DFT results

According to MACE-MPA-0 (machine-learned potential), ordered CuLuS₀.₅Te₁.₅ (space group No. 5) has a bulk modulus of 44 GPa.

At the SCAN0 level, SnHfS₄ (space group No. 156) (+3% [1-100] uniaxial strain) shows a theoretical smallest direct gap of 3.574 eV.

At the LAK level, ordered Hf₀.₅Zr₀.₅RhAs (space group No. 160) shows an electron effective mass of 0.37 electron masses.

According to DFT-r2SCAN, MgCa₂Se₃ (space group No. 9) has a mean electronic relative permittivity of 3.861 and a long-wavelength refractive index (mean over directions) of 1.965.

At the r2SCAN+rVV10 level, ordered Ti₀.₅Hf₀.₅S₀.₅Se₁.₅ (space group No. 156) shows a lowest optical phonon at the zone centre (negative if imaginary) of 24.99 cm⁻¹.

According to DFT-PBEsol, PtRuP (space group No. 216) has an elastic constant C44 of 57.98 GPa, a Poisson's ratio (Hill average) of 0.334, a longitudinal speed of sound in a polycrystal of 5.568 km/s, a transverse speed of sound in a polycrystal of 2.779 km/s and an elastic Debye temperature of 383.3 K.

At the GAM level, TlLi₂PBr₆ (space group No. 148) shows a volume of 32.3 Å³ per atom.

At the HSE06+D3(BJ) level, ordered Ge₀.₅Sn₀.₅SSe (space group No. 8) (remark: doubtful) shows an electron effective mass of 0.40 electron masses.

According to r2SCAN+rVV10, 2H-VTe₂ (in the MoTe₂ lattice) has a lowest optical phonon at the zone centre (negative if imaginary) of 20.57 cm⁻¹.

At the MS-PBEl level, niningerite (MgS) shows a theoretical band gap of 3.40 eV.

At the MACE-MPA-0 (machine-learned potential) level, BaO₃ (space group No. 41) (external pressure of 5 GPa) (remark: doubtful: it relaxed to a cell whose proportions differ from the given one's by over 8%) shows a lowest optical phonon at the zone centre (negative if imaginary) of 43.88 cm⁻¹.

At the HSE12 level, ordered Sn₀.₃₇₅Si₀.₆₂₅ (space group No. 121) (remark: without LO-TO splitting) shows a highest zone-center phonon of 469 cm⁻¹.

At the SevenNet-l3i5+D3(BJ) (machine-learned potential) level, BiSbOS₂ (space group No. 129) ((001) in-plane biaxial strain of +1.5%) shows an energy relative to the unstrained cell of 4.869 meV/atom and a mean in-plane stress, positive in tension of 2.507 GPa.

According to HSE06+BSE, Ba₃Sb₂O₈ (space group No. 166) (in the Ba₃As₂O₈ lattice) has a binding energy of the lowest direct exciton of 0.703 eV and a refractive index at 589 nm with excitons of 1.975.

According to DFT-HSE06, Ga₄CdAs₄S (space group No. 160) has a theoretical smallest direct gap of 1.298 eV.

At the optB88-vdW level, ZnNaCsO₂ (space group No. 15) (remark: doubtful: it includes the strain energy of another functional's geometry) shows a formation energy of -1.59 eV per atom.

At the LC-ωPBE level, CdMg₂CaO₄ (space group No. 65) shows a theoretical band gap of 9.27 eV.

At the DFT-PBEsol level, ordered Hg₀.₈Zn₀.₂Se₀.₈Te₀.₂ (space group No. 44) shows a theoretical band gap of 0.00 eV.

At the DFT-HSE06 level, RuHf₂N₃ (space group No. 71) shows a volume of 11.0 Å³ per atom.

At the PET-OMAD-S (machine-learned potential) level, Pb4Br4ICl3 (space group Cm) (remark: doubtful: it includes the strain energy of another functional's geometry) shows a formation energy of -1.03 eV per atom.

According to DFT-r2SCAN, InSn₂Au (space group No. 139) has a formation energy of 0.13 eV per atom.

At the AM05 level, Cu₃Cr (space group No. 225) (remark: not the ground state) shows a density of states within about 0.2 eV of the Fermi level of 0.625 states/eV per atom, a mean Fermi velocity of 3.930 10⁵ m/s, a spin polarisation near the Fermi level of 7.96 % and a largest spin moment on one atom of 3.029 μB.

According to DFT-PBEsol, Zn₃Co₆Si₂Ge (space group No. 65) (remark: doubtful: it relaxed to a cell whose proportions differ from the given one's by over 8%) has a volume of 11.0 Å³ per atom.

At the DFT-PBEsol level, CdAt₂ (space group No. 122) shows an electron effective mass of 0.15 electron masses.

According to DFT (LDA), Zn₃Ba₃AsP₂H₃ (space group No. 146) has a theoretical smallest direct gap of 1.166 eV.

At the DFT-HSE06 level, ordered Ga₀.₂₅Al₀.₇₅As₀.₂₅Sb₀.₇₅ (space group No. 156) shows a theoretical smallest direct gap of 0.272 eV.

At the LAK level, Al2C (space group P63/mmc) (remark: doubtful: it includes the strain energy of another functional's geometry) shows a formation energy of -0.05 eV per atom.

At the DFT-PBEsol level, LiSrAs (space group No. 187) shows an elastic constant C13 of 10.17 GPa, an elastic constant C33 of 90.67 GPa, an elastic constant C44 of 19.24 GPa, a Poisson's ratio (Hill average) of 0.213, a longitudinal speed of sound in a polycrystal of 4.457 km/s and a transverse speed of sound in a polycrystal of 2.690 km/s.

According to r2SCAN+D3(BJ), CO (space group Pnma) has a theoretical smallest direct gap of 6.249 eV.

At the DFT-HSE06 level, AgNi₄Sb (space group No. 12) (remark: doubtful: the k-mesh, or the interpolation on it, may be too coarse) shows a density of states within about 0.2 eV of the Fermi level of 0.451 states/eV per atom.

According to DFT-r2SCAN, Al₂Ca₃Te₆ (space group No. 146) has an electron effective mass of 0.85 electron masses.

According to DFT-PBEsol, B19 IrW (ε_biax = +1.6% in the (001) plane, all other strains zero) has a lowest optical phonon at the zone centre (negative if imaginary) of 86.31 cm⁻¹.